First-principles data

Al1 Mo1 O4 (Cmmm, No. 65)
functional: r2SCAN+U
first moment of the normalized aluminum partial phonon density of states: 384 cm-1
first moment of the normalized molybdenum partial phonon density of states: 242 cm-1
first moment of the normalized oxygen partial phonon density of states: 486 cm-1

As1 Bi2 Ca6 P1 (P2_1/c, No. 14)
functional: r2SCAN+rVV10
first moment of the normalized calcium partial phonon density of states: 156 cm-1
first moment of the normalized bismuth partial phonon density of states: 61 cm-1
first moment of the normalized arsenic partial phonon density of states: 149 cm-1
first moment of the normalized phosphorus partial phonon density of states: 242 cm-1